Relaxed structures from a DFT study of these cases, among others:
- the reaction Sn(NMe2)3* + F* + HNMe2(g) → Sn(NMe2)4* + HF(g) at a top Sn atom (originally bonded to 6 F) on SnF4(001)
- the reaction Sn(NMe2)4* → Sn vacancy + Sn(NMe2)4(g) at a top Sn atom (originally bonded to 6 F) on SnF4(001)
- the reaction Sn* + 4 F* → Sn vacancy + SnF4(g) at a top Sn atom (originally bonded to 6 F) on SnF4(001)
- the reaction Sn* + 4 F* + 4 HNMe2(g) → Sn vacancy + Sn(NMe2)4(g) + 4 HF(g) at a top Sn atom (originally bonded to 6 F) on SnF4(001)
- the etch reaction SnF4(s) + 4 HNMe2(g) → Sn(NMe2)4(g) + 4 HF(g) of bulk SnF4 (I4/mmm)
- the reaction Sn(NMe2)3* + F* + Ga(NMe2)3(g) → Sn(NMe2)4* + GaF(NMe2)2(g) at a top Sn atom (originally bonded to 6 F) on SnF4(001)
- the reaction Sn* + 4 F* + 4 Ga(NMe2)3(g) → Sn vacancy + Sn(NMe2)4(g) + 4 GaF(NMe2)2(g) at a top Sn atom (originally bonded to 6 F) on SnF4(001)
- a top Sn atom (originally bonded to 6 F) carrying 3 NMe2 (the surface has 3 F fewer) on SnF4(001)

They can include metastable forms and reference structures, such as a clean host or a free molecule. Learned potentials proposed many of the starting structures, and made any amorphous part.

A slab (C8F116H24N4Sn30), relaxed in r2SCAN+rVV10 with the first 40 atoms held:
182
Lattice="12.8433 0 0 0.0001 12.8432 0 0 0 30" pbc="T T F"
F 6.421 -0.001 6
F 2.568 1.284 6
F 11.558 2.568 6
F 7.705 3.852 6
F 3.853 5.136 6
F 0 6.421 6
F 8.99 7.705 6
F 5.137 8.99 6
F 1.284 10.274 6
F 10.274 11.558 6
Sn 6.421 -0.001 7.871
F 4.495 0.642 7.851
F 10.916 0.641 7.852
Sn 2.568 1.284 7.872
F 0.641 1.926 7.852
F 7.064 1.926 7.851
Sn 11.558 2.568 7.872
F 3.21 3.21 7.852
F 9.632 3.211 7.852
Sn 7.705 3.852 7.872
F 5.779 4.495 7.852
F 12.201 4.494 7.852
Sn 3.852 5.137 7.872
F 1.926 5.779 7.852
F 8.348 5.779 7.852
Sn -0.001 6.421 7.871
F 4.495 7.063 7.851
F 10.916 7.063 7.852
Sn 8.99 7.705 7.872
F 0.642 8.347 7.852
F 7.063 8.348 7.852
Sn 5.137 8.989 7.872
F 3.21 9.632 7.852
F 9.633 9.632 7.852
Sn 1.284 10.274 7.872
F 5.779 10.916 7.852
F 12.201 10.916 7.852
Sn 10.274 11.558 7.872
F 1.927 12.2 7.852
F 8.348 12.2 7.852
F 0.029 0.007 9.755
F 2.576 1.269 9.761
F 8.962 1.309 9.793
F 5.153 2.574 9.847
F 11.562 2.569 9.761
F 1.286 3.839 9.833
F 7.706 3.857 9.763
F 3.85 5.141 9.762
F 10.281 5.138 9.817
F 0.007 6.425 9.761
F 6.409 6.433 9.833
F 8.982 7.709 9.761
F 5.136 8.995 9.762
F 11.575 8.962 9.773
F 1.293 10.273 9.761
F 7.671 10.272 9.774
F 10.266 11.557 9.762
F 6.411 12.837 9.759
F 2.581 7.731 9.869
F 3.851 11.529 9.881
F 10.92 0.661 11.601
F 9.625 9.609 11.618
F 12.229 10.901 11.62
Sn 12.839 12.842 11.643
F 4.531 0.634 11.719
Sn 8.993 1.29 11.683
F 0.67 1.903 11.72
Sn 5.136 2.574 11.738
F 3.192 3.159 11.72
F 9.639 3.208 11.714
Sn 1.285 3.848 11.724
F 5.764 4.502 11.715
F 12.201 4.488 11.699
Sn 10.277 5.138 11.707
F 1.924 5.774 11.704
F 8.364 5.809 11.679
Sn 6.428 6.418 11.722
F 10.936 7.067 11.709
F 0.651 8.386 11.746
F 7.008 8.376 11.734
Sn 11.561 8.988 11.663
Sn 7.707 10.272 11.661
F 1.911 12.183 11.743
F 8.275 12.226 11.658
F 7.061 1.89 11.765
F 4.506 7.089 11.773
Sn 2.571 7.701 11.758
F 3.242 9.627 11.821
F 5.786 10.927 11.798
Sn 3.846 11.563 11.771
F 10.204 11.576 13.404
F 7.787 10.329 13.548
F 12.707 12.747 13.522
F 9.06 1.19 13.571
F 5.133 2.518 13.619
F 11.638 2.534 13.641
F 1.26 3.848 13.61
F 7.726 3.926 13.6
F 3.799 5.003 13.649
F 10.302 5.148 13.591
F 6.444 6.442 13.603
F 2.539 7.65 13.64
F 8.972 7.73 13.623
F 11.527 9.107 13.552
F 12.832 6.444 13.668
F 3.897 11.706 13.65
F 2.52 1.176 13.841
F 1.524 10.299 13.936
F 4.952 9.323 14.254
H 5.738 11.653 15.083
Sn 10.403 11.506 15.267
F 4.579 6.92 15.448
F 11.119 0.548 15.5
F 7.21 1.884 15.506
Sn 11.585 2.58 15.529
F 9.695 3.224 15.489
Sn 7.69 3.731 15.497
Sn 3.837 5.057 15.542
F 8.329 5.75 15.533
Sn 8.931 7.66 15.513
F 9.632 9.642 15.48
F 5.751 4.403 15.6
F 12.172 4.526 15.623
F 1.908 5.76 15.589
Sn 12.84 6.471 15.559
F 10.884 7.058 15.556
F 0.49 8.427 15.6
H 7.257 10.883 15.576
Sn 2.52 1.126 15.732
F 3.189 3.11 15.683
F 7.034 8.342 15.652
F 12.115 10.744 15.741
F 1.189 12.378 15.678
F 0.7 2.142 15.756
Sn 1.45 10.275 15.822
C 6.41 11.474 15.917
F 4.437 0.591 16.045
F 2.954 8.866 16.146
Sn 5.028 8.859 16.105
H 6.775 12.427 16.304
F 3.169 11.271 16.375
F 9.317 11.949 16.739
N 5.703 10.722 16.999
H 5.825 2 17.423
F 11.471 2.457 17.411
F 7.815 3.953 17.375
F 3.791 5.075 17.429
F 0.002 6.442 17.439
F 9.027 7.796 17.391
F 0.957 10.219 17.646
H 7.448 9.685 17.688
N 2.569 0.913 17.83
F 5.164 7.941 17.772
H 3.854 2.613 18.016
Sn 4.306 12.205 17.993
H 0.471 1.113 18.145
C 6.697 10.382 18.061
H 7.333 1.499 18.172
H 1.077 12.275 18.181
H 2.142 2.935 18.343
C 1.295 0.462 18.443
C 6.275 1.712 18.37
H 7.205 11.3 18.359
C 2.95 2.208 18.457
H 3.396 9.251 18.553
H 6.193 9.932 18.913
N 5.594 0.572 18.951
H 6.234 2.57 19.052
H 1.402 0.527 19.526
H 3.131 2.04 19.52
C 3.216 9.718 19.517
N 3.565 11.124 19.511
H 2.157 9.572 19.755
H 7.328 12.793 20
C 6.252 0.111 20.16
H 3.817 9.173 20.257
H 5.818 12.022 20.521
C 3.205 11.785 20.746
H 3.492 12.839 20.734
H 2.125 11.721 20.942
H 6.15 0.864 20.953
H 3.717 11.319 21.601

A slab (C8F116H24N4Sn30), relaxed in r2SCAN+rVV10 with the first 40 atoms held:
182
Lattice="12.8433 0 0 0.0001 12.8432 0 0 0 30" pbc="T T F"
F 6.421 -0.001 6
F 2.568 1.284 6
F 11.558 2.568 6
F 7.705 3.852 6
F 3.853 5.136 6
F 0 6.421 6
F 8.99 7.705 6
F 5.137 8.99 6
F 1.284 10.274 6
F 10.274 11.558 6
Sn 6.421 -0.001 7.871
F 4.495 0.642 7.851
F 10.916 0.641 7.852
Sn 2.568 1.284 7.872
F 0.641 1.926 7.852
F 7.064 1.926 7.851
Sn 11.558 2.568 7.872
F 3.21 3.21 7.852
F 9.632 3.211 7.852
Sn 7.705 3.852 7.872
F 5.779 4.495 7.852
F 12.201 4.494 7.852
Sn 3.852 5.137 7.872
F 1.926 5.779 7.852
F 8.348 5.779 7.852
Sn -0.001 6.421 7.871
F 4.495 7.063 7.851
F 10.916 7.063 7.852
Sn 8.99 7.705 7.872
F 0.642 8.347 7.852
F 7.063 8.348 7.852
Sn 5.137 8.989 7.872
F 3.21 9.632 7.852
F 9.633 9.632 7.852
Sn 1.284 10.274 7.872
F 5.779 10.916 7.852
F 12.201 10.916 7.852
Sn 10.274 11.558 7.872
F 1.927 12.2 7.852
F 8.348 12.2 7.852
F 0.019 0.014 9.79
F 6.42 0.008 9.759
F 2.575 1.289 9.762
F 8.962 1.315 9.787
F 11.551 2.574 9.761
F 1.308 3.846 9.791
F 7.701 3.847 9.761
F 3.857 5.13 9.761
F 10.242 5.135 9.804
F 0.008 6.416 9.761
F 2.588 7.693 9.807
F 8.985 7.697 9.761
F 5.138 8.982 9.764
F 11.56 8.982 9.769
F 1.291 10.277 9.76
F 7.679 10.267 9.811
F 3.864 11.551 9.843
F 10.265 11.569 9.761
F 5.143 2.583 9.899
F 6.412 6.403 9.865
F 10.921 0.674 11.633
F 12.186 4.486 11.619
F 9.64 9.627 11.639
F 12.219 10.918 11.632
Sn 0 0.004 11.681
F 4.516 0.621 11.718
Sn 8.987 1.287 11.675
F 0.652 1.919 11.71
F 9.566 3.225 11.749
Sn 1.272 3.859 11.679
Sn 10.275 5.142 11.694
F 8.346 5.747 11.748
F 1.956 5.774 11.728
F 10.935 7.068 11.681
Sn 2.573 7.71 11.696
F 7.08 8.345 11.717
F 0.643 8.361 11.663
Sn 11.566 8.991 11.66
F 3.203 9.639 11.69
Sn 7.71 10.265 11.701
Sn 3.851 11.554 11.734
F 1.926 12.23 11.727
F 8.29 12.22 11.665
F 7.055 1.902 11.815
Sn 5.12 2.567 11.79
F 3.199 3.231 11.765
F 5.834 4.46 11.8
Sn 6.419 6.415 11.754
F 4.473 6.994 11.753
F 5.805 10.96 11.775
F 10.256 11.575 13.422
F 9.023 1.169 13.564
F 1.143 3.89 13.553
F 10.347 5.11 13.577
F 6.501 6.433 13.63
F 12.834 6.474 13.624
F 9.119 7.73 13.605
F 2.507 7.797 13.574
F 5.153 8.934 13.591
F 11.59 9.096 13.551
F 7.833 10.342 13.589
F 3.835 11.576 13.618
F 12.739 12.809 13.573
F 5.054 2.362 13.662
F 11.499 2.556 13.656
F 1.231 10.398 13.713
F 2.523 1.337 13.807
F 4.142 4.907 13.872
F 7.325 3.626 14.258
H 6.531 1.294 15.09
Sn 10.349 11.506 15.29
F 8.581 5.703 15.438
F 2.054 5.961 15.409
F 4.395 7.129 15.446
F 10.883 0.595 15.537
Sn 11.481 2.611 15.542
Sn 0.128 6.441 15.51
Sn 9.073 7.629 15.497
F 7.16 8.239 15.509
Sn 5.24 9.001 15.501
F 9.827 9.588 15.483
F 5.926 10.785 15.545
H 8.201 0.994 15.6
F 2.545 3.525 15.601
F 12.249 4.491 15.61
F 11.035 7.07 15.588
F 0.63 8.445 15.601
F 3.261 9.691 15.612
Sn 1.383 10.344 15.591
Sn 2.548 1.494 15.693
F 0.488 1.79 15.684
F 9.564 3.172 15.673
Sn 3.978 5.133 15.746
F 1.913 12.307 15.712
F 12.195 11.003 15.77
C 7.166 1.038 15.933
F 4.406 0.791 16.02
Sn 7.611 3.964 16.116
F 6.057 5.304 16.107
H 6.875 0.063 16.327
F 4.764 3.306 16.42
F 9.264 11.798 16.796
N 7.05 2.073 17.004
H 4.588 11.648 17.347
F 11.473 2.504 17.435
F 0.171 6.378 17.389
F 9.096 7.767 17.371
F 5.183 8.759 17.383
F 1.311 10.341 17.475
F 3.573 5.485 17.558
H 9.056 1.832 17.712
N 2.692 1.666 17.791
F 8.281 4.617 17.781
Sn 5.015 1.812 17.973
C 8.033 1.75 18.079
H 0.922 2.817 18.089
H 2.432 3.769 18.058
H 2.653 12.389 18.065
H 6.026 11.059 18.161
H 1.099 0.364 18.324
C 5.074 11.58 18.317
H 7.866 0.719 18.394
C 1.977 2.835 18.367
C 2.181 0.44 18.457
H 6.037 4.724 18.524
N 5.273 0.048 18.903
H 7.903 2.429 18.918
H 4.461 10.951 18.976
H 2.401 0.504 19.524
H 2.041 2.763 19.453
N 5.114 3.1 19.51
C 5.62 4.458 19.491
H 4.828 5.182 19.71
H 6.973 12.246 19.987
C 6.045 12.82 20.13
H 6.42 4.58 20.233
H 6.311 0.967 20.496
H 4.019 1.775 20.731
C 4.421 2.79 20.742
H 3.594 3.49 20.929
H 5.468 12.31 20.914
H 5.104 2.861 21.601

A slab (C8F116H24N4Sn30), relaxed in r2SCAN+rVV10 with the first 40 atoms held:
182
Lattice="12.8433 0 0 0.0001 12.8432 0 0 0 30" pbc="T T F"
F 6.421 -0.001 6
F 2.568 1.284 6
F 11.558 2.568 6
F 7.705 3.852 6
F 3.853 5.136 6
F 0 6.421 6
F 8.99 7.705 6
F 5.137 8.99 6
F 1.284 10.274 6
F 10.274 11.558 6
Sn 6.421 -0.001 7.871
F 4.495 0.642 7.851
F 10.916 0.641 7.852
Sn 2.568 1.284 7.872
F 0.641 1.926 7.852
F 7.064 1.926 7.851
Sn 11.558 2.568 7.872
F 3.21 3.21 7.852
F 9.632 3.211 7.852
Sn 7.705 3.852 7.872
F 5.779 4.495 7.852
F 12.201 4.494 7.852
Sn 3.852 5.137 7.872
F 1.926 5.779 7.852
F 8.348 5.779 7.852
Sn -0.001 6.421 7.871
F 4.495 7.063 7.851
F 10.916 7.063 7.852
Sn 8.99 7.705 7.872
F 0.642 8.347 7.852
F 7.063 8.348 7.852
Sn 5.137 8.989 7.872
F 3.21 9.632 7.852
F 9.633 9.632 7.852
Sn 1.284 10.274 7.872
F 5.779 10.916 7.852
F 12.201 10.916 7.852
Sn 10.274 11.558 7.872
F 1.927 12.2 7.852
F 8.348 12.2 7.852
F 0.029 0.021 9.819
F 6.417 0.004 9.759
F 2.577 1.283 9.761
F 8.97 1.315 9.782
F 11.553 2.571 9.761
F 1.278 3.83 9.798
F 7.705 3.845 9.762
F 3.857 5.127 9.762
F 10.262 5.125 9.816
F 0.002 6.413 9.761
F 6.418 6.42 9.83
F 2.582 7.721 9.805
F 8.987 7.696 9.761
F 5.136 8.994 9.763
F 11.562 8.978 9.783
F 1.288 10.282 9.76
F 7.683 10.257 9.803
F 10.268 11.57 9.761
F 5.15 2.56 9.855
F 3.851 11.561 9.859
F 12.218 10.913 11.638
F 8.3 12.214 11.65
Sn 12.841 0.003 11.71
F 10.928 0.685 11.654
Sn 8.99 1.286 11.669
Sn 5.127 2.571 11.745
F 3.195 3.183 11.711
Sn 1.28 3.858 11.686
F 5.826 4.47 11.738
F 12.185 4.462 11.693
Sn 10.273 5.141 11.705
F 8.338 5.748 11.718
F 1.932 5.786 11.658
Sn 6.419 6.418 11.72
F 4.489 7.041 11.709
F 10.941 7.063 11.684
Sn 2.57 7.706 11.696
F 7.073 8.347 11.724
F 0.645 8.359 11.693
Sn 11.564 8.991 11.674
F 3.172 9.643 11.718
F 9.635 9.626 11.651
Sn 7.708 10.268 11.694
Sn 3.849 11.553 11.749
F 4.511 0.631 11.766
F 0.653 1.922 11.756
F 7.051 1.888 11.783
F 9.607 3.21 11.759
F 5.803 10.968 11.751
F 1.931 12.246 11.768
F 10.233 11.557 13.472
F 9.019 1.157 13.551
F 5.077 2.501 13.628
F 1.301 3.968 13.56
F 10.278 5.13 13.585
F 6.454 6.393 13.602
F 2.532 7.707 13.581
F 9.089 7.72 13.59
F 5.12 9 13.58
F 11.581 9.075 13.563
F 7.78 10.354 13.583
F 3.851 11.574 13.63
F 12.716 12.75 13.595
F 3.96 5.058 13.671
F 12.8 6.448 13.672
F 1.226 10.376 13.774
F 11.745 2.504 13.861
F 2.326 1.401 14.017
F 7.594 3.553 14.076
H 6.341 1.226 14.959
Sn 10.32 11.54 15.345
H 8.011 0.872 15.442
F 8.423 5.743 15.423
F 4.523 7.142 15.406
F 7.125 8.323 15.437
F 1.948 5.781 15.456
Sn 9.02 7.658 15.482
Sn 5.224 9.098 15.485
F 9.779 9.603 15.471
F 10.674 0.635 15.598
Sn 3.924 5.241 15.554
Sn 0.019 6.4 15.561
F 10.984 7.176 15.641
F 0.635 8.385 15.617
F 3.212 9.578 15.644
F 5.856 10.895 15.57
Sn 11.756 2.543 15.75
F 9.712 3.076 15.745
F 11.852 4.64 15.692
Sn 1.347 10.308 15.654
C 6.983 0.961 15.793
F 3.5 3.288 15.848
F 12.164 10.987 15.806
F 2.145 12.155 15.833
Sn 2.243 1.479 15.903
F 0.931 3.127 15.907
F 5.863 4.692 15.909
F 0.231 0.901 16.049
Sn 7.778 3.818 15.954
F 4.247 0.891 16.13
H 6.666 0.005 16.21
N 6.934 2.024 16.844
F 9.193 11.728 16.845
F 3.715 5.458 17.425
F 0.173 6.384 17.436
F 8.967 7.756 17.359
F 5.2 8.78 17.356
H 4.385 11.638 17.435
H 8.924 1.643 17.532
F 1.243 10.261 17.537
F 11.551 2.502 17.632
F 8.248 4.507 17.67
C 7.906 1.636 17.922
N 2.579 1.683 17.971
Sn 4.932 1.747 17.967
H 2.369 3.801 18.105
H 7.68 0.62 18.243
H 5.829 10.985 18.196
H 2.449 12.415 18.273
H 0.88 2.879 18.44
H 6.118 4.684 18.38
C 4.915 11.556 18.382
C 1.964 2.9 18.558
H 0.975 0.48 18.663
C 2.067 0.494 18.701
H 7.835 2.331 18.754
N 5.214 0.022 18.933
H 4.298 10.973 19.08
C 5.688 4.465 19.349
N 5.255 3.083 19.454
H 4.864 5.165 19.519
H 2.19 2.909 19.624
H 2.387 0.552 19.743
H 6.941 12.167 19.936
H 6.467 4.649 20.1
C 6.045 12.777 20.119
H 6.368 0.919 20.455
H 4.132 1.838 20.745
C 4.547 2.846 20.7
H 3.741 3.572 20.869
H 5.49 12.3 20.938
H 5.254 2.946 21.535

A slab (C8F116H24N4Sn30), relaxed in r2SCAN+rVV10 with the first 40 atoms held:
182
Lattice="12.8433 0 0 0.0001 12.8432 0 0 0 30" pbc="T T F"
F 6.421 -0.001 6
F 2.568 1.284 6
F 11.558 2.568 6
F 7.705 3.852 6
F 3.853 5.136 6
F 0 6.421 6
F 8.99 7.705 6
F 5.137 8.99 6
F 1.284 10.274 6
F 10.274 11.558 6
Sn 6.421 -0.001 7.871
F 4.495 0.642 7.851
F 10.916 0.641 7.852
Sn 2.568 1.284 7.872
F 0.641 1.926 7.852
F 7.064 1.926 7.851
Sn 11.558 2.568 7.872
F 3.21 3.21 7.852
F 9.632 3.211 7.852
Sn 7.705 3.852 7.872
F 5.779 4.495 7.852
F 12.201 4.494 7.852
Sn 3.852 5.137 7.872
F 1.926 5.779 7.852
F 8.348 5.779 7.852
Sn -0.001 6.421 7.871
F 4.495 7.063 7.851
F 10.916 7.063 7.852
Sn 8.99 7.705 7.872
F 0.642 8.347 7.852
F 7.063 8.348 7.852
Sn 5.137 8.989 7.872
F 3.21 9.632 7.852
F 9.633 9.632 7.852
Sn 1.284 10.274 7.872
F 5.779 10.916 7.852
F 12.201 10.916 7.852
Sn 10.274 11.558 7.872
F 1.927 12.2 7.852
F 8.348 12.2 7.852
F 2.584 7.704 9.737
F 0 0.003 9.785
F 2.582 1.276 9.762
F 5.163 2.55 9.834
F 11.547 2.568 9.761
F 1.267 3.831 9.799
F 7.706 3.851 9.763
F 3.861 5.138 9.761
F 10.26 5.142 9.847
F 6.44 6.432 9.84
F 12.837 6.414 9.759
F 8.983 7.711 9.761
F 5.141 9 9.761
F 11.534 8.987 9.811
F 1.293 10.269 9.762
F 3.873 11.564 9.788
F 10.262 11.565 9.761
F 6.42 12.84 9.761
F 8.962 1.295 9.866
F 7.708 10.287 9.863
F 1.925 5.764 11.634
Sn 2.563 7.688 11.624
F 0.626 8.295 11.617
F 10.916 0.632 11.696
F 0.618 1.927 11.684
Sn 5.136 2.579 11.722
F 3.209 3.221 11.661
F 9.639 3.22 11.742
Sn 1.28 3.841 11.691
F 5.802 4.502 11.705
F 12.205 4.507 11.711
Sn 10.274 5.143 11.737
Sn 6.425 6.429 11.731
F 4.497 7.081 11.695
F 10.897 7.076 11.728
F 7.038 8.366 11.741
Sn 11.563 8.991 11.703
F 3.249 9.604 11.675
F 9.638 9.624 11.74
F 12.173 10.92 11.655
Sn 3.85 11.554 11.675
F 1.924 12.197 11.66
Sn 12.837 12.84 11.676
F 4.545 0.624 11.76
Sn 8.995 1.294 11.756
F 7.049 1.888 11.808
F 8.357 5.811 11.76
Sn 7.715 10.278 11.753
F 5.79 10.957 11.763
F 8.323 12.218 11.78
F 1.203 10.147 13.412
F 2.521 7.624 13.506
F 2.518 1.346 13.551
F 9.064 1.274 13.638
F 5.094 2.663 13.6
F 1.298 3.901 13.581
F 10.336 5.165 13.625
F 6.365 6.47 13.618
F 11.61 8.961 13.597
F 7.722 10.297 13.637
F 3.791 11.519 13.56
F 12.837 12.803 13.562
F 11.644 2.552 13.676
F 7.778 3.911 13.712
F 3.836 5.145 13.659
F 12.834 6.47 13.71
F 8.918 7.767 13.756
F 10.385 11.468 13.757
F 5.212 9.138 13.858
F 1.892 12.114 15.216
F 2.965 9.189 15.349
Sn 1.241 10.231 15.295
F 4.635 0.795 15.405
Sn 2.764 1.144 15.425
Sn 3.869 5.086 15.541
F 10.974 0.609 15.638
F 0.764 1.834 15.612
Sn 11.66 2.505 15.564
Sn 7.753 3.747 15.61
F 12.343 4.444 15.635
F 5.774 4.46 15.641
F 8.251 5.8 15.571
F 1.965 5.885 15.615
Sn 12.817 6.405 15.59
Sn 8.911 7.69 15.64
Sn 10.186 11.539 15.644
F 7.229 1.932 15.737
F 3.109 3.194 15.663
F 9.793 3.293 15.659
F 4.572 7.019 15.696
F 10.855 6.954 15.695
F 0.486 8.411 15.737
Sn 4.982 9.067 15.725
F 9.791 9.508 15.735
F 12.277 10.918 15.683
F 6.993 8.542 15.831
F 8.341 11.956 15.774
F 4.663 11.081 16.087
H 6.106 0.235 16.965
F 1.859 10.49 17.161
F 3.803 5.052 17.439
N 2.781 0.57 17.495
F 11.75 2.513 17.452
F 7.813 4.054 17.482
F 0.063 6.428 17.472
F 8.865 7.65 17.527
F 10.527 11.51 17.514
H 0.781 12.664 17.491
H 2.758 8.113 17.715
H 4.516 1.775 17.773
N 4.619 9.142 17.802
H 7.449 12.414 17.881
C 6.487 0.085 17.971
C 1.41 0.493 18.069
H 0.949 1.481 18.084
Sn 3.86 11.377 18.107
C 3.531 1.643 18.216
H 2.977 2.584 18.159
H 4.128 7.111 18.229
H 6.607 9.775 18.232
C 3.683 8.102 18.289
H 6.677 1.071 18.418
H 6.344 8.021 18.372
C 5.902 9.005 18.543
N 5.564 12.166 18.801
H 1.467 0.122 19.091
H 1.517 9.45 19.212
H 3.649 1.372 19.264
H 3.458 8.329 19.333
H 5.696 9.118 19.608
H 0.734 10.903 19.832
C 1.603 10.241 19.948
N 2.872 10.949 19.852
H 7.107 11.31 19.962
C 6.137 11.814 20.083
H 5.485 11.156 20.657
H 6.317 12.718 20.683
H 3.823 12.593 20.794
H 1.539 9.788 20.945
C 2.963 11.939 20.919
H 2.062 12.565 20.995
H 3.074 11.421 21.881

A slab (C8F116H24N4Sn30), relaxed in r2SCAN+rVV10 with the first 40 atoms held:
182
Lattice="12.8433 0 0 0.0001 12.8432 0 0 0 30" pbc="T T F"
F 6.421 -0.001 6
F 2.568 1.284 6
F 11.558 2.568 6
F 7.705 3.852 6
F 3.853 5.136 6
F 0 6.421 6
F 8.99 7.705 6
F 5.137 8.99 6
F 1.284 10.274 6
F 10.274 11.558 6
Sn 6.421 -0.001 7.871
F 4.495 0.642 7.851
F 10.916 0.641 7.852
Sn 2.568 1.284 7.872
F 0.641 1.926 7.852
F 7.064 1.926 7.851
Sn 11.558 2.568 7.872
F 3.21 3.21 7.852
F 9.632 3.211 7.852
Sn 7.705 3.852 7.872
F 5.779 4.495 7.852
F 12.201 4.494 7.852
Sn 3.852 5.137 7.872
F 1.926 5.779 7.852
F 8.348 5.779 7.852
Sn -0.001 6.421 7.871
F 4.495 7.063 7.851
F 10.916 7.063 7.852
Sn 8.99 7.705 7.872
F 0.642 8.347 7.852
F 7.063 8.348 7.852
Sn 5.137 8.989 7.872
F 3.21 9.632 7.852
F 9.633 9.632 7.852
Sn 1.284 10.274 7.872
F 5.779 10.916 7.852
F 12.201 10.916 7.852
Sn 10.274 11.558 7.872
F 1.927 12.2 7.852
F 8.348 12.2 7.852
F 12.841 0.008 9.813
F 2.576 1.275 9.761
F 8.978 1.279 9.82
F 5.135 2.561 9.848
F 11.557 2.565 9.761
F 1.288 3.839 9.824
F 7.699 3.851 9.762
F 3.853 5.138 9.761
F 10.276 5.145 9.786
F 0.004 6.423 9.761
F 6.41 6.435 9.82
F 2.583 7.705 9.82
F 8.984 7.713 9.762
F 5.138 8.999 9.761
F 11.566 8.985 9.796
F 1.295 10.277 9.762
F 7.685 10.28 9.827
F 3.877 11.556 9.807
F 10.266 11.554 9.761
F 6.417 12.837 9.76
Sn 12.84 0 11.704
F 10.907 0.614 11.693
Sn 8.991 1.289 11.71
F 0.648 1.92 11.736
F 7.043 1.865 11.741
Sn 5.131 2.574 11.739
F 3.192 3.178 11.724
F 9.629 3.214 11.672
Sn 1.282 3.852 11.715
F 5.75 4.509 11.704
F 12.197 4.495 11.676
Sn 10.274 5.135 11.676
F 1.945 5.775 11.69
F 8.357 5.794 11.667
Sn 6.427 6.42 11.71
F 10.926 7.064 11.699
Sn 2.572 7.702 11.711
F 0.65 8.359 11.694
F 7.01 8.373 11.723
Sn 11.565 8.99 11.687
F 3.258 9.617 11.708
F 9.64 9.631 11.677
Sn 7.713 10.27 11.716
F 12.203 10.912 11.687
Sn 3.845 11.558 11.694
F 1.927 12.22 11.685
F 8.314 12.21 11.734
F 4.529 0.625 11.757
F 4.505 7.083 11.757
F 5.797 10.962 11.799
F 9.007 1.245 13.594
F 11.482 2.548 13.601
F 5.146 2.566 13.619
F 1.225 3.88 13.599
F 7.714 3.857 13.557
F 10.296 5.15 13.565
F 0.091 6.418 13.616
F 6.448 6.428 13.594
F 2.568 7.743 13.598
F 8.911 7.718 13.575
F 11.556 9.003 13.578
F 1.309 10.276 13.646
F 7.797 10.303 13.604
F 3.782 11.555 13.575
F 12.827 12.797 13.591
F 3.753 5.073 13.681
F 10.275 11.508 13.721
F 2.643 1.324 13.865
F 5.354 9.215 14.049
H 6.432 11.433 14.858
F 0.544 1.864 15.418
F 8.323 5.654 15.441
F 4.57 7.043 15.379
F 10.949 7.04 15.355
Sn 8.994 7.521 15.449
H 4.791 11.825 15.401
F 7.122 1.83 15.5
Sn 11.521 2.554 15.492
Sn 7.619 3.664 15.453
F 5.725 4.434 15.508
Sn 0.025 6.423 15.503
Sn 1.365 10.288 15.532
F 10.869 0.588 15.642
F 9.638 3.231 15.553
F 12.24 4.48 15.561
Sn 3.852 5.161 15.571
F 0.605 8.392 15.577
F 9.571 9.499 15.601
F 12.274 10.942 15.627
Sn 10.293 11.46 15.604
F 2.047 12.181 15.647
F 1.971 5.965 15.681
F 3.25 9.599 15.675
C 5.832 11.752 15.703
Sn 2.522 1.381 15.766
F 2.846 3.416 15.777
F 7.128 8.179 15.889
Sn 5.2 8.922 15.926
F 8.408 12.007 15.98
H 6.155 12.732 16.042
F 4.348 1.188 16.267
N 5.925 10.749 16.81
F 7.687 3.942 17.33
F 9.241 7.447 17.328
F 11.528 2.533 17.38
F 3.978 5.265 17.444
F 12.695 6.487 17.375
F 1.311 10.277 17.428
H 8.327 1.213 17.467
H 3.92 11.069 17.495
F 1.902 1.293 17.56
F 4.712 8.264 17.651
N 10.198 11.208 17.701
H 10.497 9.096 17.819
C 4.94 11.152 17.871
H 11.98 10.081 17.988
Sn 7.868 11.068 17.956
H 10.254 0.477 18.056
H 6.771 1.68 18.133
H 5.114 12.198 18.125
C 10.916 10.014 18.218
H 11.809 12.488 18.237
C 7.745 1.246 18.385
H 6.773 8.094 18.432
C 10.731 12.409 18.401
H 5.045 10.513 18.744
N 7.613 12.768 18.977
H 8.243 1.923 19.088
H 10.812 10.001 19.302
H 8.148 7.632 19.438
C 7.294 8.311 19.357
N 7.697 9.705 19.442
H 10.544 12.302 19.471
H 5.793 0.443 19.942
C 6.752 12.793 20.15
H 6.597 8.099 20.177
H 6.548 11.788 20.517
C 8.513 9.946 20.621
H 9.368 9.261 20.688
H 8.874 10.975 20.657
H 7.244 0.516 20.95
H 7.896 9.783 21.515

A molecule (C8H24N4Sn), relaxed in r2SCAN+rVV10:
37
C8H24N4Sn
Sn 0.038 -0.068 0.005
N -0.448 -1.796 0.918
C 0.541 -2.842 1.062
C -1.805 -2.295 0.87
H 1.544 -2.413 1.096
H 0.507 -3.579 0.242
H 0.379 -3.394 1.999
H -2.51 -1.473 0.729
H -1.965 -3.024 0.058
H -2.06 -2.802 1.811
N -1.535 1.126 0.527
C -1.737 2.359 -0.206
C -1.846 1.267 1.936
H -1.516 2.216 -1.265
H -1.122 3.197 0.162
H -2.786 2.673 -0.129
H -1.673 0.325 2.461
H -2.905 1.53 2.061
H -1.256 2.052 2.438
N 1.877 0.405 0.726
C 1.941 1.03 2.031
C 2.929 0.851 -0.163
H 1.161 0.632 2.685
H 1.834 2.127 2
H 2.908 0.813 2.505
H 2.843 0.355 -1.131
H 3.909 0.593 0.26
H 2.928 1.941 -0.331
N 0.258 -0.263 -2.003
C 0.502 0.885 -2.85
C -0.517 -1.29 -2.669
H -0.423 1.337 -3.244
H 1.113 0.596 -3.717
H 1.048 1.661 -2.309
H -1.502 -0.936 -3.013
H -0.677 -2.139 -2.002
H 0.023 -1.659 -3.552
